Computed values

crystal, space group, case, method, remark, result
beta-trisilicon tetranitride, -, "Sb atom occupying a Si lattice site, charge -1, Sb relaxed off the site, like an interstitial beside a vacancy, no free-carrier scattering, averaged over directions", r2SCAN + T-matrix and Boltzmann transport, "this method missed its lab check on dopants that give free carriers; the defect's scattering is probably a little low; rough, as it's largely extrapolated to long waves; this method makes the pure crystal's conductivity far too high", κL at 300 K with 1 × 10²¹ defects/cm³ 21.2 W/m-K
alpha-gallium sesquioxide, R-3c, "Sn atom occupying a Ga lattice site, charge +1, no free-carrier scattering, averaged over directions", r2SCAN + T-matrix and Boltzmann transport, this method missed its lab check on dopants that give free carriers; the defect's scattering is probably a little low, "κph (T = 300 K, n_def = 1 × 10¹⁷ cm⁻³) 16.3 W/m-K; lattice component of the thermal conductivity at 300 K with 1 × 10¹⁸ defects per cm³ 16.3 W/m-K; phononic thermal conductivity at 300 K with 1 × 10¹⁹ defects per cubic centimetre 16.3 W/m-K; lattice thermal conductivity κL (300 K, 1e20 defects/cm³) 15.7 W/m-K; κL at 300 K with 1 × 10²¹ defects/cm³ 12.5 W/m-K"
aluminium nitride, -, "Hf atom occupying an Al lattice site, charge +1, no free-carrier scattering, 1e20 defects/cm³", r2SCAN + T-matrix and Boltzmann transport, this method missed its lab check on dopants that give free carriers; the defect's scattering is probably a little low, phonon thermal conductivity normal to the c-axis at 300 K 112 W/m-K; κph(300 K) along c 117 W/m-K
β-carborundum, -, "P atom occupying a C lattice site, charge +1, no free-carrier scattering, 1e20 defects/cm³", HSE06 (partly with r2SCAN force constants) + T-matrix and Boltzmann transport, the same calculation in r2SCAN missed its lab check on dopants that give free carriers; the defect's scattering is probably a little low; may not be converged in the phonon mesh, lattice thermal conductivity κL at 300 K including only the force-constant perturbation of the defect 398 W/m-K
diamond (carbon), -, "Na interstitial, charge +1, no free-carrier scattering", r2SCAN + T-matrix and Boltzmann transport, this method missed its lab check on dopants that give free carriers, "κph (T = 300 K, n_def = 1 × 10¹⁷ cm⁻³) 2320 W/m-K; lattice component of the thermal conductivity at 300 K with 1 × 10¹⁸ defects per cm³ 2150 W/m-K; phononic thermal conductivity at 300 K with 1 × 10¹⁹ defects per cubic centimetre 1400 W/m-K; lattice thermal conductivity κL (300 K, 1e20 defects/cm³) 582 W/m-K; κL at 300 K with 1 × 10²¹ defects/cm³ 226 W/m-K"
IGZO, R3m, "La atom occupying a Ga lattice site, ordered model, neutral, 1e20 defects/cm³", r2SCAN + T-matrix and Boltzmann transport, "this method missed its lab check; the real, disordered material conducts heat much less well", phonon thermal conductivity normal to the c-axis at 300 K 19.6 W/m-K; κph(300 K) along c 15.6 W/m-K
zinc blende GeSi, -, "Ru atom occupying a Si lattice site, ordered model, neutral", PBEsol (partly with r2SCAN force constants) + T-matrix and Boltzmann transport, "the same calculation in r2SCAN missed its lab check; from a small supercell, whose images affect the defect strongly; the real, disordered material conducts heat much less well", "κph (T = 300 K, n_def = 1 × 10¹⁷ cm⁻³) 108 W/m-K; lattice component of the thermal conductivity at 300 K with 1 × 10¹⁸ defects per cm³ 104 W/m-K; phononic thermal conductivity at 300 K with 1 × 10¹⁹ defects per cubic centimetre 85.0 W/m-K; lattice thermal conductivity κL (300 K, 1e20 defects/cm³) 48.1 W/m-K; κL at 300 K with 1 × 10²¹ defects/cm³ 19.6 W/m-K"
zinc blende aluminum monophosphide, F-43m, "aluminum vacancies, charge -3, no free-carrier scattering, 1e20 defects/cm³", PBEsol (partly with r2SCAN force constants) + T-matrix and Boltzmann transport, the same calculation in r2SCAN missed its lab check on dopants that give free carriers; the defect's scattering is probably a little low; the change in the bonds probably reaches beyond the atoms calculated; a lower structure may have been missed; this charge state may not be the stable one, κ_lat at 300 K with boundary scattering (L = 20 nm) 8.14 W/m-K; κ_lat at 300 K with boundary scattering (L = 100 nm) 14.2 W/m-K; κ_lat at 300 K with boundary scattering (L = 1000 nm) 23.0 W/m-K
gallium mononitride, -, "Er atom occupying a Ga lattice site, neutral, 1e20 defects/cm³, averaged over directions", HSE06 (partly with r2SCAN force constants) + T-matrix and Boltzmann transport, "the same calculation in r2SCAN missed its lab check; from a small supercell, whose images affect the defect strongly", lattice thermal conductivity κL at 300 K in the mass-only approximation for defect scattering 125 W/m-K; lattice thermal conductivity κL at 300 K including only the force-constant perturbation of the defect 142 W/m-K
zinc-blende GaAs, F-43m, "Cr on Ga's site, charge -1, 4 unpaired electrons, no free-carrier scattering", r2SCAN + T-matrix and Boltzmann transport, "this method missed its lab check on dopants that give free carriers; the defect's scattering is probably a little low; leaves out scattering by the defect's spin or reorientation; rough, as its electronic state depends on the k-points; sensitive to a small gap between the defect's levels", "κph (T = 300 K, n_def = 1 × 10¹⁷ cm⁻³) 42.1 W/m-K; lattice component of the thermal conductivity at 300 K with 1 × 10¹⁸ defects per cm³ 39.3 W/m-K; phononic thermal conductivity at 300 K with 1 × 10¹⁹ defects per cubic centimetre 30.1 W/m-K; lattice thermal conductivity κL (300 K, 1e20 defects/cm³) 16.0 W/m-K; κL at 300 K with 1 × 10²¹ defects/cm³ 5.31 W/m-K"
m-hafnium(IV) oxide, -, "W atom occupying a Hf lattice site, charge +2, no free-carrier scattering, 1e20 defects/cm³, averaged over directions", HSE06 (partly with r2SCAN force constants) + T-matrix and Boltzmann transport, the same calculation in r2SCAN missed its lab check on dopants that give free carriers; the change in the bonds probably reaches beyond the atoms calculated; the host's anharmonic force constants fit less well than usual, lattice thermal conductivity κL at 300 K in the mass-only approximation for defect scattering 13.1 W/m-K
alpha-Al2O3, R-3c, "C on O's site, charge +4, C relaxed off the site, like an interstitial beside a vacancy, no free-carrier scattering, averaged over directions", PBEsol (partly with r2SCAN force constants) + T-matrix and Boltzmann transport, the same calculation in r2SCAN missed its lab check on dopants that give free carriers; the defect's scattering is probably a little low, "κph (T = 300 K, n_def = 1 × 10¹⁷ cm⁻³) 36.4 W/m-K; lattice component of the thermal conductivity at 300 K with 1 × 10¹⁸ defects per cm³ 36.2 W/m-K; phononic thermal conductivity at 300 K with 1 × 10¹⁹ defects per cubic centimetre 34.0 W/m-K; lattice thermal conductivity κL (300 K, 1e20 defects/cm³) 23.7 W/m-K; κL at 300 K with 1 × 10²¹ defects/cm³ 11.1 W/m-K"